{"formula": "BaAg3Ga", "sg": "Fmm2", "xc": "r2SCAN", "nearest-neighbour Ag–Ga distance [Å]": 2.62, "nearest-neighbour Ba–Ag distance [Å]": 3.45}
{"formula": "Mg₄AgGa₃", "sg": "Pmma, orthorhombic", "xc": "r2SCAN", "nearest-neighbour Mg–Ga distance [Å]": 2.87, "nearest-neighbour Mg–Ag distance [Å]": 2.90}
{"formula": "Ag₂SnTe₃", "sg": "Cmc2₁, orthorhombic", "xc": "r²SCAN+rVV10", "nearest-neighbour Sn–Te distance [Å]": 2.73, "nearest-neighbour Ag–Te distance [Å]": 2.76}
{"formula": "V₈Ga₄CN₃", "sg": "P3̄m1, trigonal", "xc": "r2SCAN", "nearest-neighbour V–C distance [Å]": 2.00, "nearest-neighbour V–N distance [Å]": 2.00, "nearest-neighbour V–Ga distance [Å]": 2.68}
{"formula": "Ca₂VWO₆", "sg": "C2/m, monoclinic", "xc": "r²SCAN+U", "nearest-neighbour W–O distance [Å]": 1.93, "nearest-neighbour V–O distance [Å]": 2.05, "nearest-neighbour Ca–O distance [Å]": 2.32}
{"formula": "Zr₃Cu₄Si₄", "sg": "Immm, orthorhombic", "xc": "r2SCAN", "nearest-neighbour Cu–Si distance [Å]": 2.21, "nearest-neighbour Zr–Si distance [Å]": 2.87}
{"formula": "C6H8Cu2I2N2", "sg": "P-1", "xc": "r²SCAN+rVV10", "nearest-neighbour N–H distance [Å]": 1.02, "nearest-neighbour H–C distance [Å]": 1.08, "nearest-neighbour N–C distance [Å]": 1.34, "NN C–C separation [Å]": 1.38, "nearest-neighbour N–Cu distance [Å]": 2.03, "nearest-neighbour Cu–I distance [Å]": 2.59}
{"formula": "MoGe₂", "sg": "P6₂22, hexagonal", "xc": "r2SCAN", "NN Ge–Ge separation [Å]": 2.65, "nearest-neighbour Mo–Ge distance [Å]": 2.65}
{"formula": "FrAtCl₂", "sg": "R3̄m, rhombohedral", "xc": "r²SCAN+rVV10", "nearest-neighbour At–Cl distance [Å]": 2.63, "nearest-neighbour Fr–Cl distance [Å]": 3.65}
{"formula": "SrMgCo₂Ge₂", "sg": "P3̄m1, trigonal", "xc": "r2SCAN", "nearest-neighbour Co–Ge distance [Å]": 2.43, "nearest-neighbour Mg–Co distance [Å]": 2.60, "nearest-neighbour Sr–Ge distance [Å]": 3.25}
{"formula": "Li3VO4·6H2O", "sg": "R3", "xc": "r2SCAN", "nearest-neighbour O–H distance [Å]": 0.99, "nearest-neighbour V–O distance [Å]": 1.71, "nearest-neighbour Li–O distance [Å]": 1.98}
{"formula": "La₅Ir₂Sn₂", "sg": "Cmce, orthorhombic", "xc": "r2SCAN", "nearest-neighbour La–Ir distance [Å]": 2.90, "nearest-neighbour La–Sn distance [Å]": 3.34}
{"formula": "Zr₂PtGa₃", "sg": "Fmmm, orthorhombic", "xc": "r2SCAN", "nearest-neighbour Pt–Ga distance [Å]": 2.49, "nearest-neighbour Zr–Ga distance [Å]": 2.94, "nearest-neighbour Zr–Pt distance [Å]": 2.95}
{"formula": "6H-CaAlSi", "sg": "P6₃/mmc, hexagonal", "xc": "r2SCAN", "nearest-neighbour Al–Si distance [Å]": 2.42, "nearest-neighbour Ca–Al distance [Å]": 3.17, "nearest-neighbour Ca–Si distance [Å]": 3.19}
{"formula": "RbNaAg₂Br₄", "sg": "I222, orthorhombic", "xc": "r²SCAN+rVV10", "nearest-neighbour Ag–Br distance [Å]": 2.54, "nearest-neighbour Na–Br distance [Å]": 2.81, "nearest-neighbour Rb–Br distance [Å]": 3.42}
{"formula": "LaPt₄Zn", "sg": "F4̄3m, cubic", "xc": "r2SCAN", "NN Pt–Pt separation [Å]": 2.67, "nearest-neighbour Pt–Zn distance [Å]": 3.15, "nearest-neighbour La–Pt distance [Å]": 3.16}
{"formula": "Sr₂BrCl₃", "sg": "Amm2, orthorhombic", "xc": "r²SCAN+rVV10", "nearest-neighbour Sr–Cl distance [Å]": 2.87, "nearest-neighbour Sr–Br distance [Å]": 3.02}
{"formula": "KNaOsF₆", "sg": "P312, trigonal", "xc": "r2SCAN", "nearest-neighbour Os–F distance [Å]": 1.95, "nearest-neighbour Na–F distance [Å]": 2.29, "nearest-neighbour K–F distance [Å]": 2.66}
{"formula": "Mg₇Al₁₃", "sg": "P3̄m1, trigonal", "xc": "r2SCAN", "NN Al–Al separation [Å]": 2.63, "nearest-neighbour Mg–Al distance [Å]": 2.73, "NN Mg–Mg separation [Å]": 3.10}
{"formula": "VWIr₆", "sg": "P6̄m2, hexagonal", "xc": "r2SCAN", "NN Ir–Ir separation [Å]": 2.69, "nearest-neighbour V–Ir distance [Å]": 2.69, "nearest-neighbour W–Ir distance [Å]": 2.70}
{"formula": "Cs₃KNp₂Se₆", "sg": "C2/m, monoclinic", "xc": "r²SCAN+rVV10", "nearest-neighbour Np–Se distance [Å]": 2.68, "nearest-neighbour K–Se distance [Å]": 3.21, "nearest-neighbour Cs–Se distance [Å]": 3.45}
{"formula": "Ag₂Zn₂Al₃", "sg": "P2₁/c, monoclinic", "xc": "r2SCAN", "nearest-neighbour Zn–Al distance [Å]": 2.65, "nearest-neighbour Ag–Al distance [Å]": 2.68}
{"formula": "La₄Ni₂InB₆", "sg": "R3̄m, rhombohedral", "xc": "r2SCAN", "NN B–B separation [Å]": 1.79, "nearest-neighbour Ni–B distance [Å]": 2.12, "nearest-neighbour La–B distance [Å]": 2.82, "nearest-neighbour Ni–In distance [Å]": 2.98}
{"formula": "Sc₃Nb", "sg": "I4/mmm, tetragonal", "xc": "r2SCAN", "nearest-neighbour Sc–Nb distance [Å]": 3.15, "NN Sc–Sc separation [Å]": 3.15}
{"formula": "Ag₂TeF₆", "sg": "P4₂/mnm, tetragonal", "xc": "r2SCAN", "nearest-neighbour Te–F distance [Å]": 2.08, "nearest-neighbour Ag–F distance [Å]": 2.40}
{"formula": "theta-CuGa2", "sg": "P4/mmm", "xc": "r2SCAN", "NN Ga–Ga separation [Å]": 2.49, "nearest-neighbour Cu–Ga distance [Å]": 2.57}
{"formula": "K₂NdHoTe₄", "sg": "P2/m, monoclinic", "xc": "r²SCAN+rVV10", "nearest-neighbour Ho–Te distance [Å]": 3.09, "nearest-neighbour Nd–Te distance [Å]": 3.17, "nearest-neighbour K–Te distance [Å]": 3.45}
{"formula": "Lu₃CuO₆", "sg": "P1̄, triclinic", "xc": "r2SCAN", "nearest-neighbour Cu–O distance [Å]": 1.83, "nearest-neighbour Lu–O distance [Å]": 2.16}
{"formula": "Ni₂IrSi", "sg": "Fmmm, orthorhombic", "xc": "r2SCAN", "nearest-neighbour Ni–Si distance [Å]": 2.33, "nearest-neighbour Ir–Si distance [Å]": 2.43, "NN Ni–Ni separation [Å]": 2.50}
{"formula": "Rb2SrBe2H8", "sg": "R-3m", "xc": "r²SCAN+rVV10", "nearest-neighbour Be–H distance [Å]": 1.44, "nearest-neighbour Sr–H distance [Å]": 2.52, "nearest-neighbour Rb–H distance [Å]": 2.78}
{"formula": "Au₆InAl", "sg": "C2/m, monoclinic", "xc": "r2SCAN", "nearest-neighbour Au–Al distance [Å]": 2.60, "nearest-neighbour Au–In distance [Å]": 2.89}
{"formula": "C₁₄H₁₄BrNO₂", "sg": "Cc, monoclinic", "xc": "r²SCAN+rVV10", "nearest-neighbour C–H distance [Å]": 1.08, "nearest-neighbour C–O distance [Å]": 1.21, "NN C–C separation [Å]": 1.39, "nearest-neighbour C–N distance [Å]": 1.39, "nearest-neighbour C–Br distance [Å]": 1.97}